α-cristobalite SiO2(101) with 4.9 single silanols per nm², etch step (*O)SiF3 + PF3(g) → *OPF2 + SiF4(g) (PF3 breaking the last Si-O back bond; once the site has reacted with 2 HF), 1.63 nm² cell by RPBE//r2SCAN+rVV10 (remark: not checked against measurements) -> reaction energy from separated reactants to separated products 0.03 eV
Si(111) with every top Si atom bearing a single H, etch step (*Si)2SiBr2 + Br2(g) → (*Si)SiBr3 + *SiBr (Br2 breaking the Si-Si back bond; once the site has reacted with 1 HBr), 1.15 nm² supercell by r2SCAN+rVV10 -> ZPVE correction to the adsorption energy before reaction 0.01 eV
dissociation of adsorbed CH3CH(CH3)C(CH3)CH3 into adsorbed CH3C(CH3)C(CH3)CH3 and H on Ru(10-15) by harmonic transition-state theory on rev-vdW-DF2 (remark: this method missed its lab check on barriers) -> log10(kf/s⁻¹) at 200 °C 13.0, log10(kf/s⁻¹) at 300 °C 13.1, log10(kf/s⁻¹) at 400 °C 13.1, log10 of the reverse reaction rate per site in s⁻¹ at unit coverages and 300 °C 5.6
w-AlN:Y with Y at 16.7% of cation sites, (0001) thin film under -2% biaxial strain, one quasirandom Al40Y8N48 supercell, monodomain state by r2SCAN+rVV10 -> clamped-ion piezoelectric stress constant e33 -0.61 C m⁻², e33 − e33^(0), with e33^(0) the clamped-ion term 1.98 C m⁻², clamped-ion elastic constant C33 438 GPa
amorphous phase of In-Ga-Zn-O with 3:1:2 cation stoichiometry, Zn atom (with a share of the trapped electrons; neighbours O at 1.98, 1.99 and 2.04 Å; nearest metal Ga at 2.42 Å; 2.37 Å from the defect) at interstitial H (charge -1; as a hydroxyl; nearest metals Zn at 2.4 Å, Zn at 2.4 Å, Zn at 2.5 Å, In at 2.8 Å and In at 2.9 Å) by LAK on r2SCAN geometries (remark: such values missed their lab check; a learned potential made the glass; metals trap two of the electrons, and in HSE06 such forms are almost never as stable as charge +1; the sign means little, as η is near 1) -> zinc-67 quadrupolar coupling C_Q -12.3 MHz, electric-field-gradient (EFG) asymmetry η 0.89
glassy InGaZnO4, O atom (bonded to 1 In, 1 Ga and 1 Zn; 3.77 Å from the defect) at interstitial H (charge -1; as H on metal; nearest metals Zn at 1.8 Å, In at 2.0 Å, Ga at 2.8 Å, Ga at 3.1 Å and In at 3.2 Å) by LAK on r2SCAN geometries (remark: such values missed their lab check; a learned potential made the glass; usually not the lowest form at this charge; the sign means little, as η is near 1) -> ¹⁷O NMR quadrupolar coupling parameter C_Q -3.18 MHz
wurtzite aluminum nitride [#186], Mn_Al defect, neutral charge state, spin moment 4 μB, defect density 1×10²⁰ cm⁻³, within the RTA at 300 K by HSE06 (partly with r2SCAN force constants) + T-matrix and Boltzmann transport (remark: the same calculation in r2SCAN missed its lab check; leaves out scattering by the defect's spin or reorientation) -> vibrational frequency below which modes carry 50% of the phonon heat flux 3.4 THz, Λph at 50% cumulative κph 270 nm
near-interface oxygen vacancy in a-La2O3/a-SiO2, 1.8 Å into the amorphous La2O3 from interface 1, total charge +2, reaction: H in the O vacancy + H on a nearby anion → the vacancy + H2 by HISS + transition-state theory with a kT/h prefactor (remark: one path at one site in one model; an end point may not be fully relaxed; may include a change elsewhere in the stack; not checked against measurements) -> order of magnitude, log10(k/s⁻¹), of the forward rate with zero-point vibrational energy correction at 125 °C 4.4, order of magnitude, log10(k/s⁻¹), of the forward rate with zero-point vibrational energy correction at 400 °C 8.1
copper [#225], Ti_Cu–S_Cu defect pair, 2.40 Å pair in a 108-site cell, parent sites 2.53 Å apart, 4 host atoms common to both first shells by r2SCAN (remark: this method missed its lab check on indium's pairs in Cu and Ag) -> binding energy of the complex (positive if association is favoured) 0.359 eV
bare w-ZnO(10-10), Hf atom (in C4H12HfN2; bonded to 2 N, and to 3 O of the surface) of the adsorbed product of the step Hf(NMe2)3* → Hf(NMe2)2* + NMe2* (earlier: Hf(NMe2)4 dissociates at its bond to NMe2), coverage = 0.75/nm2 by r2SCAN on r2SCAN+rVV10 geometries (remark: the product may have lower forms) -> ground-state QTAIM charge of Hf 2.53 e, Bader charge on core-ionised Hf, counting the hole's positive charge 2.60 e, change in adsorbate Bader electron population from the ground state to the core-hole state (overestimates electron transfer) 0.60
3R-MoS2 [R3m], La on Mo's site by HSE06 (remark: a charge may not be stable; not checked against measurements) -> minimum stable charge state -3 e
amorphous In-Ga-Zn oxide (In:Ga:Zn = 5:1:3), Zn atom (bonded to 4 O at 1.93 to 2.01 Å), defect-free, quenched sample 4 by HSE06 on r2SCAN geometries (remark: such values missed their lab check; a learned potential made the glass; the sign means little, as η is near 1) -> zinc-67 quadrupolar coupling C_Q -13.5 MHz
(0001) face of beta-Si3N4 carrying 6.0 OH and 6.0 NH groups per square nanometer, etch step (*N)2(*NH)Si(OH) + HF(g) → (*N)2SiF(OH)···*NH2 (HF adding across the Si-N back bond (to *NH), with a neighbouring group of the surface as the proton's relay), cell area 1.50 nm² by r2SCAN+rVV10 (remark: this method missed its lab check on barriers; the surface is metastable, as it has a lower form) -> forward barrier from the adsorbed state 1.06 eV, saddle-point energy relative to the separated-reactant asymptote 0.47 eV, ΔE‡_rev 0.15 eV
polar o-ZrO2 with 6.25% of the cations replaced by Si, (111) layer, -1% biaxial strain, one quasi-random Zr30Si2O64 structure, lowest polarization-inversion path found with no constraint on the path, 32 formula units by r2SCAN (remark: not checked against measurements; the path passes a structure below both polar states) -> transition-state energy for polarization switching, relative to the initial polar state 2.8 meV per formula unit
cleavage of the Ta–O bond by H2SO4 in water for the TaO(OH)2-OTaO(OH)2 cluster model of Ta2O5, explicit solvation by 3 further H2O, 1 mol/L etchant with its constituents already together, a pathway other than the lowest identified, initiated by coordination of the new group to the metal by r2SCAN-D4/SMD//B3LYP-D4 (remark: this method missed its lab check; rough, as a constrained structure stands in for a saddle; the metal has fewer neighbors than in many solids, so may react far more easily than its film; the metal may hold too few waters; ωB97M-V's barriers on metals are below measured ones; forms with a further bridge, which can be much lower, were left out) -> ΔG‡ at 25 °C (maximum rise in G from the reactants or any prior minimum) 66.8 kJ/mol
O at the Σ3 [1-10] symmetric tilt grain boundary with (111) boundary plane in bcc Mo, interstitial solute, areal density 5.82 nm⁻² by LAK + Landauer transport (remark: the same calculation in r2SCAN missed its lab check on pure metals' clean boundaries) -> additional specific resistance due to the solute 0.225 fΩ m², specific resistance 1.03 fΩ m², ⟨R⟩, average electron reflection probability 54.4 %, Landauer–Büttiker conductance per unit area 0.5290 ×10¹⁵ S/m²
thermal (plasma-free) ALD of Rh on Rh(211), Rh(acac)(CO)2 + O3 chemistry, doses: 10 Pa for 2 s then 100 Pa for 10 s, with 5 s purges, acac: acetylacetonate by a mean-field microkinetic model on r2SCAN+rVV10//rev-vdW-DF2 (worse than guessing on published processes) (remark: this model missed its lab check; every site acts as a step edge in the model; the precursor already loosens a ligand as it lands; the model has no sink for the precursor's carbon, so any that stays limits growth; saturation is unsure, as dense layers rebuild the surface; the slab's lower magnetic state isn't used) -> lower limit of the ALD temperature window (scanned from 50 to 400 °C) 150 °C
breakdown of CHCHCHCHC already adsorbed on iridium (111) into CHCHCHC* and CH* by RPBE//rev-vdW-DF2 -> activation barrier relative to the adsorbed reactant 1.06 eV
amorphous MoO3 with 4.1 OH per nm² (a model of molybdenum's native oxide), reaction O-H* + MoO2Cl2 → O-MoO2Cl* + HCl at a full inhibitor layer of aniline (bound by aniline + OH* → C6H6N* + H2O; 2.7 per nm²), less one molecule per cell,, 1.46 nm² cell, gas at 10 Pa by transition-state theory on rev-vdW-DF2//r2SCAN+rVV10 (remark: not checked against measurements; from a constrained structure, not a true saddle; one patch of a glass that a learned potential made; with estimated vibrations) -> log10 of the reactive sticking coefficient at 400 °C -4.0
pair of neutral H and Mg atoms in vacuum, collision: head-on, energy: CM frame, electronic state: lowest found by scalar-relativistic PBE0 (remark: not checked against measurements) -> turning-point distance for a collision energy of 1 eV 1.200 Å, turning-point distance for a collision energy of 3 eV 1.079 Å, turning-point distance for a collision energy of 10 eV 0.859 Å, turning-point distance for a collision energy of 30 eV 0.592 Å, turning-point distance for a collision energy of 100 eV 0.3435 Å, turning-point distance for a collision energy of 300 eV 0.2044 Å
N2H4/chlorinated m-HfO2(-111) with 2.3 terminal + 6.9 bridging Cl nm⁻², undissociated, 0.76 molecules/nm² by ωB97M-V//r2SCAN+rVV10 (remark: not checked against measurements) -> adsorption energy E_ads (negative = exothermic) -0.72 eV
near-interface O vacancy in SiO2/Si(001), 0.0 Å into the Si from interface 1, total charge 0, reaction: Si-Si + H2 → Si-H + H-Si by HISS (remark: one path at one site in one model; the reactants have a lower arrangement; not checked against measurements) -> forward energy barrier 1.64 eV
gas-phase formation of SiCl(CH3)3 and SiH2ClCH3 from Si(CH3)4 and SiH2Cl2 via ligand exchange by transition-state theory with Eckart tunneling on r2SCAN-D4//ωB97X-D3(BJ) (remark: not checked against measurements) -> log10 of the high-pressure-limit rate constant (cm³ molecule⁻¹ s⁻¹) at 100 °C -46.3, log10 of the high-pressure-limit rate constant (cm³ molecule⁻¹ s⁻¹) at 200 °C -39.7, log10 of the high-pressure-limit rate constant (cm³ molecule⁻¹ s⁻¹) at 300 °C -35.3, log10 of the high-pressure-limit rate constant (cm³ molecule⁻¹ s⁻¹) at 400 °C -32.2
fcc Al(111) surface with one Cl adatom per surface cell, slab supercell with a 111 Å² surface area per side by LAK + Boltzmann transport (remark: the same calculation in r2SCAN missed its lab check) -> diffuse scattering fraction 1 - p (0 for specular scattering) 0.499, Δρ·d per surface, thick-film limit 4.82 μΩ cm nm, non-specular (diffuse) scattering cross section per defect 2.4 Å², defect-induced increase in the resistivity-thickness product, scaled to a defect density of 1 nm⁻² 0.23 μΩ cm nm
amorphous In-Zn-O with In:Zn = 1:3, O atom (bonded to 2 In and 2 Zn; 2.70 Å from the defect) (the higher in coupling of 2 such) at interstitial H (charge -1; as a hydroxyl; nearest metals Zn at 2.2 Å, Zn at 2.3 Å, In at 2.5 Å, In at 2.6 Å and In at 2.6 Å) by HSE06 on r2SCAN geometries (remark: such values missed their lab check; a learned potential made the glass; it may ionize in a larger cell; metals trap two of the electrons, and in HSE06 such forms are almost never as stable as charge +1; includes a lasting rearrangement of the glass) -> ¹⁷O NMR quadrupolar coupling parameter C_Q 4.44 MHz
(Y_Al, O_N) defect pair at the 180° domain wall parallel to (11-20) in hexagonal wurtzite AlN, armchair wall between inversion domains, defect charge +1, coordinates (0.333, 0.667, 0) and (-0.333, 0.333, 0) referred to the nonpolar parent cell, one complex in 107 Å² of wall, propagation under a planar-wall constraint by PBEsol on r2SCAN+rVV10 geometries (remark: not checked against measurements) -> intrinsic domain-wall motion barrier (no defect) for the same wall area 1.873 eV
gas-phase protonolysis TS for Al(C2H5)3 + N2H4 → Al(NH2NH)(C2H5)2 + C2H6, singlet-state reaction by ωB97X-D3(BJ) -> magnitude of ν_imag 1478 1/cm, aluminum–hydrogen interatomic distance for the additional bond joining the reactants 1.78 Å, Mayer bond index of the additional Al–H bond joining the two reactants 0.17, Hirshfeld group charge Q of the atoms originating from the first reactant -0.04 e
pair of neutral Br and Hf atoms in vacuum, μ < 0 if Hf is δ−, lowest-energy electronic solution found by scalar-relativistic r2SCAN -> dipole at 0.8 Å internuclear separation -1.83 D, dipole at 0.9 Å internuclear separation -1.34 D, dipole at 1 Å internuclear separation -2.00 D, dipole at 1.1 Å internuclear separation -1.70 D, dipole at 1.2 Å internuclear separation -1.74 D, dipole at 1.3 Å internuclear separation -0.67 D
polar Pca2₁ phase of ZrO2 with 12.5 cat.% Gd and 12.5 cat.% Nb, cell and ions relaxed to zero stress, single Zr24Gd4Nb4O64 SQS cell, single-domain state, 1 along the long axis, 3 along P measured from the fluorite phase by PBEsol (remark: not checked against measurements) -> stiffness tensor element c44 74 GPa, stiffness tensor element c55 71 GPa, stiffness tensor element c66 108 GPa
HCl adsorbed on Si-terminated MnP-type RhSi(011) (axes b < a < c) by rev-vdW-DF2 -> change in zero-point vibrational energy (ZPVE) upon adsorption 0.01 eV, net QTAIM charge on the adsorbate -0.10 e, work function change upon adsorption at one adsorbate per 1.58 nm² 0.22 eV, upper end of the adsorbate's harmonic vibrational spectrum 2194 1/cm
amorphous Al2O3 with 7.2 OH/nm², reaction O-H* + Hf(MeCp)2Me2 → O-Hf(MeCp)Me2* + MeCpH (Hf(MeCp)2Me2 = dimethylbis(methylcyclopentadienyl)hafnium), lateral cell area 2.22 nm², under 10 Pa of gas by transition-state theory on r2SCAN+rVV10 (remark: this method missed its lab check on sticking probabilities; includes a surface proton's move; one patch of a glass that a learned potential made; the slab has a lower form; with estimated vibrations) -> log10(A / s⁻¹) for the reaction from the adsorbed state at 250 °C 11.0, log10 of the first-order rate constant for reaction of the adsorbed species, in s⁻¹, at 250 °C 3.5
a-SiO2/a-InGaZnO4 stack (model 2), In atom (bonded to 5 O at 2.12 to 2.19 Å and 1 F at 2.36 Å; bonded to the added F; 1.8 Å into the amorphous InGaZnO4 from the interface) at an O vacancy with added 2 F (charge 0; 1.5 Å into the amorphous InGaZnO4 from the interface) in a stack by HSE06 ΔSCF (remark: atoms' shifts narrowly missed their lab check; one small model of the interface; includes a wider rearrangement of the stack) -> In 3d CLS vs. mean BE inside defect-free a-InGaZnO4 0.76 eV